According to r²SCAN+rVV10, the ligand transfer F* + HCl → Cl* + HF, which hands Cl to a top La atom (originally bonded to 9 F) on LaF3(0001) (1.33 nm² cell) has a length of the newly formed Cl-La bond in the product of 2.92 Å.